compound; case; method; remark; result
isolated system of one neutral oxygen atom and one neutral silicon atom; lowest electronic state found, head-on collision, vs. center-of-mass energy; scalar-relativistic Hartree-Fock; not checked against measurements; "minimum approach distance at an energy of 1000 eV 0.3185 Å; minimum approach distance at an energy of 3000 eV 0.1877 Å"
an isolated pair of neutral Zn and Hg atoms; lowest electronic state found, head-on collision, by centre-of-mass energy; scalar-relativistic Hartree-Fock; not checked against measurements; "minimum approach distance at an energy of 1 eV 2.462 Å; minimum approach distance at an energy of 3 eV 2.077 Å; minimum approach distance at an energy of 10 eV 1.729 Å; minimum approach distance at an energy of 30 eV 1.444 Å; minimum approach distance at an energy of 100 eV 1.161 Å; minimum approach distance at an energy of 300 eV 0.910 Å"
isolated system of one neutral scandium atom and one neutral arsenic atom; lowest electronic state found, head-on collision, vs. center-of-mass energy; scalar-relativistic MP2; not checked against measurements; minimum approach distance at an energy of 3000 eV 0.3681 Å
isolated system of one neutral gallium atom and one neutral silver atom; lowest electronic state found, head-on collision, vs. center-of-mass energy; scalar-relativistic r²SCAN; not checked against measurements; "minimum approach distance at an energy of 1 eV 1.861 Å; minimum approach distance at an energy of 3 eV 1.760 Å; minimum approach distance at an energy of 10 eV 1.575 Å; minimum approach distance at an energy of 30 eV 1.359 Å; minimum approach distance at an energy of 100 eV 1.106 Å; minimum approach distance at an energy of 300 eV 0.866 Å"
isolated system of one neutral nickel atom and one neutral barium atom; lowest electronic state found, head-on collision, vs. center-of-mass energy; scalar-relativistic PBE0; not checked against measurements; "minimum approach distance at an energy of 1000 eV 0.635 Å; minimum approach distance at an energy of 3000 eV 0.4554 Å"
isolated system of one neutral palladium atom and one neutral antimony atom; lowest electronic state found, head-on collision, vs. center-of-mass energy; scalar-relativistic PBE0; not checked against measurements; "minimum approach distance at an energy of 1 eV 1.966 Å; minimum approach distance at an energy of 3 eV 1.871 Å; minimum approach distance at an energy of 10 eV 1.694 Å; minimum approach distance at an energy of 30 eV 1.481 Å; minimum approach distance at an energy of 100 eV 1.222 Å; minimum approach distance at an energy of 300 eV 0.970 Å"
isolated system of one neutral aluminum atom and one neutral tungsten atom; lowest electronic state found, head-on collision, vs. center-of-mass energy; scalar-relativistic r²SCAN; not checked against measurements; "minimum approach distance at an energy of 300 eV 0.782 Å; minimum approach distance at an energy of 1000 eV 0.552 Å; minimum approach distance at an energy of 3000 eV 0.3838 Å"
isolated system of one neutral nitrogen atom and one neutral nickel atom; lowest electronic state found, head-on collision, vs. center-of-mass energy; scalar-relativistic LDA; not checked against measurements; "minimum approach distance at an energy of 1 eV 1.196 Å; minimum approach distance at an energy of 3 eV 1.154 Å; minimum approach distance at an energy of 10 eV 1.054 Å; minimum approach distance at an energy of 30 eV 0.904 Å; minimum approach distance at an energy of 100 eV 0.705 Å; minimum approach distance at an energy of 300 eV 0.536 Å"
isolated system of one neutral chlorine atom and one neutral cesium atom; lowest electronic state found, head-on collision, vs. center-of-mass energy; scalar-relativistic MP2; not checked against measurements; "minimum approach distance at an energy of 1 eV 2.036 Å; minimum approach distance at an energy of 3 eV 1.948 Å; minimum approach distance at an energy of 10 eV 1.750 Å; minimum approach distance at an energy of 30 eV 1.476 Å; minimum approach distance at an energy of 100 eV 1.161 Å; minimum approach distance at an energy of 300 eV 0.862 Å"
an isolated pair of neutral Cr and Cs atoms; lowest electronic state found, head-on collision, by centre-of-mass energy; scalar-relativistic LDA; not checked against measurements; "minimum approach distance at an energy of 1000 eV 0.617 Å; minimum approach distance at an energy of 3000 eV 0.4404 Å"
isolated system of one neutral lithium atom and one neutral barium atom; lowest electronic state found, head-on collision, vs. center-of-mass energy; scalar-relativistic MP2; not checked against measurements; minimum approach distance at an energy of 3000 eV 0.2106 Å
isolated system of one neutral copper atom and one neutral antimony atom; lowest electronic state found, head-on collision, vs. center-of-mass energy; scalar-relativistic LDA; not checked against measurements; "minimum approach distance at an energy of 1 eV 1.782 Å; minimum approach distance at an energy of 3 eV 1.704 Å; minimum approach distance at an energy of 10 eV 1.546 Å; minimum approach distance at an energy of 30 eV 1.343 Å; minimum approach distance at an energy of 100 eV 1.095 Å; minimum approach distance at an energy of 300 eV 0.868 Å"
isolated system of one neutral scandium atom and one neutral tin atom; lowest electronic state found, head-on collision, vs. center-of-mass energy; scalar-relativistic CCSD(T); not checked against measurements; "minimum approach distance at an energy of 1 eV 2.107 Å; minimum approach distance at an energy of 3 eV 1.944 Å; minimum approach distance at an energy of 10 eV 1.697 Å; minimum approach distance at an energy of 30 eV 1.433 Å; minimum approach distance at an energy of 100 eV 1.124 Å; minimum approach distance at an energy of 300 eV 0.846 Å"
isolated system of one neutral magnesium atom and one neutral lutetium atom; lowest electronic state found, head-on collision, vs. center-of-mass energy; scalar-relativistic CCSD(T); not checked against measurements; "minimum approach distance at an energy of 1 eV 2.433 Å; minimum approach distance at an energy of 3 eV 2.102 Å; minimum approach distance at an energy of 10 eV 1.667 Å; minimum approach distance at an energy of 30 eV 1.333 Å; minimum approach distance at an energy of 100 eV 1.014 Å; minimum approach distance at an energy of 300 eV 0.751 Å"
isolated system of one neutral zinc atom and one neutral molybdenum atom; lowest electronic state found, head-on collision, vs. center-of-mass energy; scalar-relativistic ωB97M-V; not checked against measurements; "minimum approach distance at an energy of 1000 eV 0.609 Å; minimum approach distance at an energy of 3000 eV 0.4327 Å"
isolated system of one neutral titanium atom and one neutral zirconium atom; lowest electronic state found, head-on collision, vs. center-of-mass energy; scalar-relativistic PBE0; not checked against measurements; "minimum approach distance at an energy of 1000 eV 0.573 Å; minimum approach distance at an energy of 3000 eV 0.3937 Å"
isolated system of one neutral magnesium atom and one neutral iodine atom; lowest electronic state found, head-on collision, vs. center-of-mass energy; scalar-relativistic PBE0; not checked against measurements; "minimum approach distance at an energy of 1000 eV 0.535 Å; minimum approach distance at an energy of 3000 eV 0.3588 Å"
isolated system of one neutral krypton atom and one neutral zirconium atom; lowest electronic state found, head-on collision, vs. center-of-mass energy; scalar-relativistic CCSD(T); not checked against measurements; "minimum approach distance at an energy of 1 eV 2.448 Å; minimum approach distance at an energy of 3 eV 2.136 Å; minimum approach distance at an energy of 10 eV 1.810 Å; minimum approach distance at an energy of 30 eV 1.503 Å; minimum approach distance at an energy of 100 eV 1.179 Å; minimum approach distance at an energy of 300 eV 0.896 Å"
isolated system of one neutral chlorine atom and one neutral manganese atom; lowest electronic state found, head-on collision, vs. center-of-mass energy; scalar-relativistic MP2; not checked against measurements; "minimum approach distance at an energy of 10 eV 1.386 Å; minimum approach distance at an energy of 30 eV 1.173 Å; minimum approach distance at an energy of 100 eV 0.898 Å; minimum approach distance at an energy of 300 eV 0.695 Å; minimum approach distance at an energy of 1000 eV 0.4727 Å; minimum approach distance at an energy of 3000 eV 0.3149 Å"
isolated system of one neutral cesium atom and one neutral tantalum atom; lowest electronic state found, head-on collision, vs. center-of-mass energy; scalar-relativistic LDA; "not checked against measurements; lacks spin-orbit coupling, which matters here"; "minimum approach distance at an energy of 1 eV 2.223 Å; minimum approach distance at an energy of 3 eV 2.066 Å; minimum approach distance at an energy of 10 eV 1.828 Å; minimum approach distance at an energy of 30 eV 1.574 Å; minimum approach distance at an energy of 100 eV 1.276 Å"
isolated system of one neutral zinc atom and one neutral technetium atom; lowest electronic state found, head-on collision, vs. center-of-mass energy; scalar-relativistic r²SCAN; not checked against measurements; "minimum approach distance at an energy of 300 eV 0.826 Å; minimum approach distance at an energy of 1000 eV 0.610 Å; minimum approach distance at an energy of 3000 eV 0.4355 Å"
isolated system of one neutral beryllium atom and one neutral titanium atom; lowest electronic state found, head-on collision, vs. center-of-mass energy; scalar-relativistic LDA; not checked against measurements; "minimum approach distance at an energy of 1000 eV 0.2828 Å; minimum approach distance at an energy of 3000 eV 0.1626 Å"
isolated system of one neutral sulfur atom and one neutral niobium atom; lowest electronic state found, head-on collision, vs. center-of-mass energy; scalar-relativistic r²SCAN; not checked against measurements; "minimum approach distance at an energy of 1 eV 1.642 Å; minimum approach distance at an energy of 3 eV 1.592 Å; minimum approach distance at an energy of 10 eV 1.471 Å; minimum approach distance at an energy of 30 eV 1.285 Å; minimum approach distance at an energy of 100 eV 1.027 Å; minimum approach distance at an energy of 300 eV 0.783 Å"
an isolated pair of neutral F and W atoms; lowest electronic state found, head-on collision, by centre-of-mass energy; scalar-relativistic r²SCAN; not checked against measurements; "minimum approach distance at an energy of 300 eV 0.694 Å; minimum approach distance at an energy of 1000 eV 0.4947 Å; minimum approach distance at an energy of 3000 eV 0.3381 Å"
isolated system of one neutral silicon atom and one neutral gold atom; lowest electronic state found, head-on collision, vs. center-of-mass energy; scalar-relativistic CCSD(T); not checked against measurements; "minimum approach distance at an energy of 1 eV 1.729 Å; minimum approach distance at an energy of 3 eV 1.656 Å; minimum approach distance at an energy of 10 eV 1.503 Å; minimum approach distance at an energy of 30 eV 1.302 Å; minimum approach distance at an energy of 100 eV 1.051 Å; minimum approach distance at an energy of 300 eV 0.819 Å"
isolated system of one neutral chromium atom and one neutral manganese atom; lowest electronic state found, head-on collision, vs. center-of-mass energy; scalar-relativistic ωB97M-V; not checked against measurements; "minimum approach distance at an energy of 1 eV 1.892 Å; minimum approach distance at an energy of 3 eV 1.611 Å; minimum approach distance at an energy of 10 eV 1.282 Å; minimum approach distance at an energy of 30 eV 1.094 Å; minimum approach distance at an energy of 100 eV 0.878 Å; minimum approach distance at an energy of 300 eV 0.688 Å"
isolated system of one neutral chlorine atom and one neutral krypton atom; lowest electronic state found, head-on collision, vs. center-of-mass energy; scalar-relativistic CCSD(T); not checked against measurements; minimum approach distance at an energy of 1000 eV 0.531 Å
an isolated pair of neutral Ni and Ta atoms; lowest electronic state found, head-on collision, by centre-of-mass energy; scalar-relativistic Hartree-Fock; not checked against measurements; "minimum approach distance at an energy of 300 eV 0.849 Å; minimum approach distance at an energy of 1000 eV 0.644 Å; minimum approach distance at an energy of 3000 eV 0.4691 Å"
an isolated pair of neutral Ne and Pd atoms; lowest electronic state found, head-on collision, by centre-of-mass energy; scalar-relativistic Hartree-Fock; not checked against measurements; "minimum approach distance at an energy of 1 eV 2.031 Å; minimum approach distance at an energy of 3 eV 1.730 Å; minimum approach distance at an energy of 10 eV 1.448 Å; minimum approach distance at an energy of 30 eV 1.201 Å; minimum approach distance at an energy of 100 eV 0.933 Å; minimum approach distance at an energy of 300 eV 0.697 Å"
isolated system of one neutral potassium atom and one neutral rhenium atom; lowest electronic state found, head-on collision, vs. center-of-mass energy; scalar-relativistic MP2; "not checked against measurements; lacks spin-orbit coupling, which matters here"; "minimum approach distance at an energy of 3 eV 2.050 Å; minimum approach distance at an energy of 10 eV 1.642 Å; minimum approach distance at an energy of 30 eV 1.368 Å; minimum approach distance at an energy of 100 eV 1.077 Å"
isolated system of one neutral scandium atom and one neutral zinc atom; lowest electronic state found, head-on collision, vs. center-of-mass energy; scalar-relativistic Hartree-Fock; not checked against measurements; minimum approach distance at an energy of 3000 eV 0.3538 Å
isolated system of one neutral oxygen atom and one neutral sulfur atom; lowest electronic state found, head-on collision, vs. center-of-mass energy; scalar-relativistic r²SCAN; not checked against measurements; "minimum approach distance at an energy of 1 eV 1.141 Å; minimum approach distance at an energy of 3 eV 1.110 Å; minimum approach distance at an energy of 10 eV 1.032 Å; minimum approach distance at an energy of 30 eV 0.911 Å; minimum approach distance at an energy of 100 eV 0.735 Å; minimum approach distance at an energy of 300 eV 0.528 Å"